First-principles data

compound	space group	theory	result
Y5Ag2	C2/c	DFT-r2SCAN	bulk modulus K 49 GPa
sodium scandium sulfide NaSc₂S₃	P6₃/mmc	DFT-r2SCAN	formation energy -2.04 eV atom⁻¹
Ga2GeBr8	C2/m	DFT-HSE06	theoretical smallest direct band-gap energy Eg,dir 3.89 eV; theoretical band gap with SOC 3.57 eV
titanium vanadium antimonide Ti₂VSb	P4₂/mmc	DFT-r2SCAN	Sb 5p electron count per atom (filled states) 3.8; DOS-weighted average of E − EF over occupied Sb 5p states -4.27 eV
strontium lanthanum selenide Sr₅LaSe₆	C2/m	r2SCAN+rVV10	ε1 at 633 nm 3.7; imaginary part of the dielectric function at 633 nm 0.29
Ba-Au-Bi compound BaAuBi	I4₁md	r2SCAN+rVV10	theoretical energy gap 0.00 eV
Mg2Pd2Al3	C2/m	DFT-r2SCAN	C_abs/V of a small sphere in water (400–700 nm) 17 μm²/μm³; C_abs/V of a small sphere in water (700–1350 nm) 5.0 μm²/μm³
Ca-Mg-Ir compound Ca₄Mg₃Ir₂	C2/m	DFT-r2SCAN	CIE L* 77; a* (CIELAB colour) 2; b* coordinate in CIELAB colour space 8; C* (CIELAB color) 8
BaPdSnBi	Cmcm	r2SCAN+rVV10	orbital-resolved DOS at EF for Ba 5d (eV⁻¹ per Ba atom) 0.33; orbital-resolved DOS at EF for Pd 4d (eV⁻¹ per Pd atom) 0.20; orbital-resolved DOS at EF for Sn 5s (eV⁻¹ per Sn atom) 0.078; orbital-resolved DOS at EF for Sn 5p (eV⁻¹ per Sn atom) 0.44; orbital-resolved DOS at EF for Bi 6s (eV⁻¹ per Bi atom) 0.016; orbital-resolved DOS at EF for Bi 6p (eV⁻¹ per Bi atom) 0.34
Zr-Ni-Pb compound Zr₅NiPb₃	P6₃/mcm	DFT-r2SCAN	average QTAIM charge of Zr 1.22 e; average QTAIM charge of Ni -1.51 e; average QTAIM charge of Pb -1.53 e
C₂₀H₃₆I₂N₄NiO₂	P1̄	r2SCAN+rVV10	N 2p electron count per atom (filled states) 3.0; N 2p-band center vs. VBM (occupied states) -6.39 eV; H 1s electron count per atom (filled states) 0.7; H 1s-band center vs. VBM (occupied states) -5.96 eV; Ni 3d electron count per atom (filled states) 8.8; Ni 3d-band center vs. VBM (occupied states) -0.83 eV
La2RhIr	P21/m	DFT-r2SCAN	reflectivity for light of wavelength 450 nm 56 %; reflectivity for light of wavelength 550 nm 59 %; reflectivity for light of wavelength 633 nm 59 %; reflectivity for light of wavelength 650 nm 59 %
titanium oxide Ti₅O₂	C2/c	DFT-r2SCAN	CIE L* 78; a* (CIELAB colour) -1; b* coordinate in CIELAB colour space 1; C* (CIELAB color) 1
Sc-Zr-Pd compound ScZrPd₂	P4/mmm	DFT-r2SCAN	orbital-resolved DOS at EF for Sc 3d (eV⁻¹ per Sc atom) 0.72; orbital-resolved DOS at EF for Zr 4d (eV⁻¹ per Zr atom) 1.40; orbital-resolved DOS at EF for Pd 4d (eV⁻¹ per Pd atom) 0.25
Au-Al-Bi compound Au₃AlBi₂	Pm	DFT-r2SCAN	unscreened Drude plasma energy 6.43 eV; lowest unscreened intraband plasma energy over electric-field directions 5.20 eV; energy of the lowest plasmon mode 11.09 eV; plasmonic figure of merit −ε′/ε″ at 633 nm 0.56; percentage of solar radiation absorbed by an opaque slab 26 %; daylight transmission at 10 nm thickness 13 %
hafnium titanium palladium nitride Hf₂TiPdN	P4/mmm	DFT-r2SCAN	Hf 5d electron count per atom (filled states) 2.8; DOS-weighted average of E − EF over occupied Hf 5d states -2.52 eV; Ti 3d electron count per atom (filled states) 2.7; DOS-weighted average of E − EF over occupied Ti 3d states -1.92 eV; Pd 4d electron count per atom (filled states) 9.1; DOS-weighted average of E − EF over occupied Pd 4d states -3.46 eV